Computed values

rock-salt TiN in Fm-3m, O substituting for N, 12.5% O | PBE | unit-cell edge length a 4.258 Å | mean dopant–neighbour distance over the 6 closest atoms 2.222 Å | atomic volume change ΔΩ/Ω_0 0.716 %
monoclinic SnTiS₄ in P2/m, no. 10, isolated sheet, 2-layer | PBE+D3(BJ) (remark: doubtful) | WF 6.37 eV